Calculated properties

Lu2CaO4 [Pnma] | DFT-r2SCAN | lattice contribution to the thermal conductivity at room temperature, maximized over direction (Boltzmann equation, r2SCAN functional): 5.08 W m-1 K-1
SnCuTi [P63mc], (11-20)-oriented surface | r2SCAN+rVV10 | surface energy σ: 1.59 J/m2
Mg2Ni2Sn [Immm], (112) surface, no spin | r2SCAN+rVV10 (remark: perhaps lowered by a distortion) | surface energy σ: 1.20 J/m2
Mn6AlSi [C2/m] | DFT-r2SCAN | formation energy: -0.20 eV atom⁻¹
BaSCNCl [P21/m] | r2SCANh | magnetic moment per atom: 0.00 μ_B/atom
CaTi2N3 [P-3m1] | DFT-r2SCAN | shear modulus of elasticity: 165 GPa | Young's modulus E: 398 GPa
wurtzite aluminium arsenide | G0W0@r2SCAN, with spin-orbit coupling where it matters, averaged at 300 K, over all directions | avg. mh* at the G0W0 level: 0.619 m0
Cd5OS4 [I-4] | DFT-HSE06 | calculated Eg^dir: 1.75 eV